Simulation summary

With ωB97X-D3(BJ), we obtain for the gas-phase protolysis NiCp(NO) + HCl → NiCl(NO) + CpH (remark: spin-contaminated) a molar activation entropy from infinitely separated reactants along the singlet reaction path at 1 bar and 298 K of -110.9 J/(mol K) and a ZPE contribution to ΔH‡ relative to the separated reactants on the singlet surface of -2.5 kJ mol⁻¹.

With ωB97X-D3(BJ), we obtain for the gas-phase abstraction Rh(Me-amd)(CO)2 + O → Rh(CH3NC(CH3)NCH2)(CO)2 + OH (Me-amd: N,N'-dimethylacetamidinate) a transition-state entropy relative to the separated reactants at 298 K and 1 bar for the triplet pathway of -140.6 J/(mol K) and a ZPE correction to ΔH‡ (triplet surface, relative to separated reactants) of -9.4 kJ mol⁻¹.

With ωB97X-D3(BJ), we obtain for the gas-phase protolysis Ru(Me-amd)2(CO)2 + (CH3)2NNH2 → Ru(CH3N(CH3)NH)(Me-amd)(CO)2 + HMe-amd (HMe-amd: N,N'-dimethylacetamidine, Me-amd: N,N'-dimethylacetamidinate) a molar activation entropy from infinitely separated reactants along the singlet reaction path at 1 bar and 298 K of -220.9 J/(mol K) and a ZPE contribution to ΔH‡ relative to the separated reactants on the singlet surface of -1.9 kJ mol⁻¹.

With ωB97X-D3(BJ), we obtain for the reaction of SiH$_2$I$_2$ with CH$_3$CH(CH$_3$)OH to form SiH$_2$IOCH(CH$_3$)$_2$ and HI in the gas phase a molar activation entropy from infinitely separated reactants along the singlet reaction path at 1 bar and 298 K of -186.5 J/(mol K) and a ZPE contribution to ΔH‡ relative to the separated reactants on the singlet surface of 4.0 kJ mol⁻¹.

With ωB97X-D3(BJ), we obtain for the reaction of SiH$_2$I$_2$ with CH$_3$CH$_2$OH to form SiH$_2$IOCH$_2$CH$_3$ and HI in the gas phase a molar activation entropy from infinitely separated reactants along the singlet reaction path at 1 bar and 298 K of -177.4 J/(mol K) and a ZPE contribution to ΔH‡ relative to the separated reactants on the singlet surface of 4.3 kJ mol⁻¹.

Calculations on the gas-phase addition W((CH$_3$)$_3$CN)2(N(CH$_3$)$_2$)2 + N$_2$H$_4$ → W((CH$_3$)$_3$CNH)((CH$_3$)$_3$CN)(N(CH$_3$)$_2$)2(NH$_2$NH) with ωB97X-D3(BJ) yield a molar activation entropy from infinitely separated reactants along the singlet reaction path at 1 bar and 298 K of -204.8 J/(mol K) and a ZPE contribution to ΔH‡ relative to the separated reactants on the singlet surface of -1.6 kJ mol⁻¹.

Calculations on the gas-phase reaction MoO₂I₂ + (CH₃)₂NNH₂ → MoO₂(CH₃N(CH₃)NH)I + HI with ωB97X-D3(BJ) yield a molar activation entropy from infinitely separated reactants along the singlet reaction path at 1 bar and 298 K of -198.0 J/(mol K) and a ZPE contribution to ΔH‡ relative to the separated reactants on the singlet surface of 1.1 kJ mol⁻¹.

Calculations on the vapor-phase oxidative addition (OA) step CuI + CH$_4$ → CuH(CH$_3$)I with ωB97X-D3(BJ) yield a transition-state entropy relative to the separated reactants at 298 K and 1 bar for the triplet pathway of -81.3 J/(mol K) and a ZPE correction to ΔH‡ (triplet surface, relative to separated reactants) of -17.9 kJ mol⁻¹.

With ωB97X-D3(BJ), we obtain for the gas-phase reaction Ni(CH2CHCH2)Cp + BCl$_3$ → NiCpCl + BCl$_2$CH$_2$CHCH$_2$ a transition-state entropy relative to the separated reactants at 298 K and 1 bar for the triplet pathway of -147.7 J/(mol K) and a ZPE correction to ΔH‡ (triplet surface, relative to separated reactants) of -3.3 kJ mol⁻¹.

Calculations on the protolytic ligand substitution of Ti(CH$_3$)Cl$_3$(g) with CH$_3$CH(CH$_3$)OH(g) that produces Ti(CH$_3$CH(CH$_3$)O)Cl$_3$(g) and releases CH$_4$(g) with ωB97X-D3(BJ) yield a molar activation entropy from infinitely separated reactants along the singlet reaction path at 1 bar and 298 K of -186.5 J/(mol K) and a ZPE contribution to ΔH‡ relative to the separated reactants on the singlet surface of -2.8 kJ mol⁻¹.

Calculations on the gas-phase protolysis Rh(CH2CHCHCH2)Cp + HI → Rh(CH2CHCHCH2)I + CpH with ωB97X-D3(BJ) yield a molar activation entropy from infinitely separated reactants along the singlet reaction path at 1 bar and 298 K of -155.2 J/(mol K) and a ZPE contribution to ΔH‡ relative to the separated reactants on the singlet surface of 5.5 kJ mol⁻¹.

With ωB97X-D3(BJ), we obtain for the bimolecular gas-phase exchange MoO$_2$I$_2$ + Al(C$_2$H$_5$)$_3$ → MoO$_2$(C$_2$H$_5$)I + Al(C$_2$H$_5$)$_2$I a molar activation entropy from infinitely separated reactants along the singlet reaction path at 1 bar and 298 K of -209.2 J/(mol K) and a ZPE contribution to ΔH‡ relative to the separated reactants on the singlet surface of 6.0 kJ mol⁻¹.

With ωB97X-D3(BJ), we obtain for the bimolecular gas-phase addition step HBr + MoO$_2$Br$_2$ → MoO(OH)Br$_3$ a molar activation entropy from infinitely separated reactants along the singlet reaction path at 1 bar and 298 K of -148.0 J/(mol K) and a ZPE contribution to ΔH‡ relative to the separated reactants on the singlet surface of -0.1 kJ mol⁻¹.

With ωB97X-D3(BJ), we obtain for the bimolecular gas-phase exchange ScBr$_3$ + SiCl(CH$_3$)$_3$ → ScBr$_2$Cl + SiBr(CH$_3$)$_3$ a molar activation entropy from infinitely separated reactants along the singlet reaction path at 1 bar and 298 K of -173.1 J/(mol K) and a ZPE contribution to ΔH‡ relative to the separated reactants on the singlet surface of 3.3 kJ mol⁻¹.

Calculations on the gas-phase oxidative addition Rh(EtCp) + CH3OH → RhH(CH3O)(EtCp) with ωB97X-D3(BJ) yield a transition-state entropy relative to the separated reactants at 298 K and 1 bar for the triplet pathway of -162.9 J/(mol K) and a ZPE correction to ΔH‡ (triplet surface, relative to separated reactants) of -9.3 kJ mol⁻¹.

Calculations on the gas-phase protolysis SnClF3 + HF → SnF4 + HCl with ωB97X-D3(BJ) yield a molar activation entropy from infinitely separated reactants along the singlet reaction path at 1 bar and 298 K of -139.5 J/(mol K) and a ZPE contribution to ΔH‡ relative to the separated reactants on the singlet surface of -3.6 kJ mol⁻¹.

Calculations on the gas-phase ligand exchange WOF4 + SiH2I2 → WOF3I + SiH2FI with ωB97X-D3(BJ) yield a molar activation entropy from infinitely separated reactants along the singlet reaction path at 1 bar and 298 K of -172.9 J/(mol K) and a ZPE contribution to ΔH‡ relative to the separated reactants on the singlet surface of 2.7 kJ mol⁻¹.

With ωB97X-D3(BJ), we obtain for the gas-phase protolysis Cu(P(CH3)3)Cp + HCl → Cu(P(CH3)3)Cl + CpH a molar activation entropy from infinitely separated reactants along the singlet reaction path at 1 bar and 298 K of -151.1 J/(mol K) and a ZPE contribution to ΔH‡ relative to the separated reactants on the singlet surface of 1.0 kJ mol⁻¹.

With ωB97X-D3(BJ), we obtain for the gas-phase protolysis Si(OCH3)4 + PH3 → CH3OSi(OCH3)(PH2)OCH3 + CH3OH a molar activation entropy from infinitely separated reactants along the singlet reaction path at 1 bar and 298 K of -160.4 J/(mol K) and a ZPE contribution to ΔH‡ relative to the separated reactants on the singlet surface of 5.4 kJ mol⁻¹.

With PBE0-D3(BJ), we obtain for the gas-phase reaction AlH2(iPr-amd) → AlH2(CH3) + CH3CH(CH3)NC(CH3)NCHCH3 (iPr-amd: N,N'-diisopropylacetamidinate) (remark: the same calculation in ωB97M-V missed its lab check on main-group barriers; the saddle lies below the separated products; a bond opens before this saddle, over an unknown barrier) a single-step activation entropy at 298 K and 1 bar of -15 J/(mol K).

Calculations on the gas-phase oxidative addition Ir(Me-amd)(CO) + CH3OH → IrH(Me-amd)(CH3O)(CO) (Me-amd: N,N'-dimethylacetamidinate) with ωB97X-D3(BJ) yield a molar activation entropy from infinitely separated reactants along the singlet reaction path at 1 bar and 298 K of -179.6 J/(mol K) and a ZPE contribution to ΔH‡ relative to the separated reactants on the singlet surface of -6.1 kJ mol⁻¹.

With ωB97X-D3(BJ), we obtain for the gas-phase ligand exchange Pt(CH3)3Cp + Al(CH3)3 → Pt(CH3)4 + Al(CH3)2Cp a molar activation entropy from infinitely separated reactants along the singlet reaction path at 1 bar and 298 K of -211.8 J/(mol K) and a ZPE contribution to ΔH‡ relative to the separated reactants on the singlet surface of 8.6 kJ mol⁻¹.

Calculations on the gas-phase protolysis RuOF4 + H2O2 → RuO(OOH)F3 + HF with ωB97X-D3(BJ) yield a molar activation entropy from infinitely separated reactants along the singlet reaction path at 1 bar and 298 K of -168.4 J/(mol K) and a ZPE contribution to ΔH‡ relative to the separated reactants on the singlet surface of -2.4 kJ mol⁻¹.

With ωB97X-D3(BJ), we obtain for the gas-phase oxidative addition of CH$_3$CH$_2$I to the Rh amidinate Rh(Me-amd)(CO) to give Rh(Me-amd)(C$_2$H$_5$)I(CO) (Me-amd: N,N'-dimethylacetamidinate) a molar activation entropy from infinitely separated reactants along the singlet reaction path at 1 bar and 298 K of -193.4 J/(mol K) and a ZPE contribution to ΔH‡ relative to the separated reactants on the singlet surface of 0.1 kJ mol⁻¹.

With ωB97X-D3(BJ), we obtain for the gas-phase protolysis Rh(EtCp)(CO)2 + HCOOH → Rh(HCOO)(CO)$_2$ + EtCpH (EtCpH: 1-ethylcyclopentadiene) a molar activation entropy from infinitely separated reactants along the singlet reaction path at 1 bar and 298 K of -177.3 J/(mol K) and a ZPE contribution to ΔH‡ relative to the separated reactants on the singlet surface of -11.5 kJ mol⁻¹.

Calculations on the gas-phase abstraction Ir(cod)Cp + H → Ir(cyclo[CH2CH2CHCHCH2CHCHCH])Cp + H2 (cod: 1,5-cyclooctadiene) with ωB97X-D3(BJ) yield a ΔS‡ (298 K, 1 bar, doublet path, vs. separated reactants) of -95.0 J/(mol K) and a zero-point energy of the doublet transition state relative to the separated reactants of -6.5 kJ mol⁻¹.

With ωB97X-D3(BJ), we obtain for the gas-phase protolysis TiCp(OH)2Cl + H2O → TiCp(OH)3 + HCl a molar activation entropy from infinitely separated reactants along the singlet reaction path at 1 bar and 298 K of -172.5 J/(mol K) and a ZPE contribution to ΔH‡ relative to the separated reactants on the singlet surface of 7.9 kJ mol⁻¹.

With ωB97X-D3(BJ), we obtain for the Al(C$_2$H$_4$)(C$_2$H$_5$)$_2$ + HBr abstraction channel of the gas-phase Br + Al(C$_2$H$_5$)$_3$ reaction a ΔS‡ (298 K, 1 bar, doublet path, vs. separated reactants) of -140.6 J/(mol K) and a zero-point energy of the doublet transition state relative to the separated reactants of -12.0 kJ mol⁻¹.

Calculations on the In(CH$_2$)(CH$_3$)$_2$ + OH abstraction channel of the gas-phase O + In(CH$_3$)$_3$ reaction with ωB97X-D3(BJ) yield a transition-state entropy relative to the separated reactants at 298 K and 1 bar for the triplet pathway of -112.3 J/(mol K) and a ZPE correction to ΔH‡ (triplet surface, relative to separated reactants) of -15.2 kJ mol⁻¹.

Calculations on the ligand-exchange reaction (COD)Pt(CH$_3$)$_2$ + BCl$_3$ → (COD)Pt(CH$_3$)Cl + BCl$_2$CH$_3$ in the gas phase (cod: 1,5-cyclooctadiene) with ωB97X-D3(BJ) yield a molar activation entropy from infinitely separated reactants along the singlet reaction path at 1 bar and 298 K of -188.9 J/(mol K) and a ZPE contribution to ΔH‡ relative to the separated reactants on the singlet surface of 6.3 kJ mol⁻¹.

Calculations on the gas-phase protolysis GeH(NH2)3 + NH3 → Ge(NH2)4 + H2 with ωB97X-D3(BJ) yield a molar activation entropy from infinitely separated reactants along the singlet reaction path at 1 bar and 298 K of -163.9 J/(mol K) and a ZPE contribution to ΔH‡ relative to the separated reactants on the singlet surface of -3.4 kJ mol⁻¹.

Calculations on the gas-phase reaction MoOCl4 + Si(OCH3)(OSiH3)3 → Mo(OSi(OSiH3)3)(CH3O)Cl4 (second reactant: a molecular model of a methoxy group; surface modeled: silica) with ωB97X-D3(BJ) (ωB97X-V for some structures) yield a molar activation entropy from infinitely separated reactants along the singlet reaction path at 1 bar and 298 K of -229.2 J/(mol K) and a ZPE contribution to ΔH‡ relative to the separated reactants on the singlet surface of 4.1 kJ mol⁻¹.